When the reaction Si(SiH3)4(g) → Si(SiH3)3* + SiH3* (dissociative adsorption; the two halves go to facing atoms of two dimer rows) at whichever two nearby dimer atoms give the lowest path (bare Ge and bare Ge) on clean Ge(001) 2×1 (cell cross-section 2.56 nm² parallel to the surface) is calculated with r2SCAN+rVV10, the distance between Si and Ge at the transition state, the shorter of two bonds the reaction forms is 2.74 Å, the TS bond distance Si-Ge, longer of the two bonds formed in the reaction is 3.09 Å, the TS bond length of the Si–Si bond that is cleaved is 2.46 Å and the lower bound on ν_imag at the transition state is 58 cm^-1.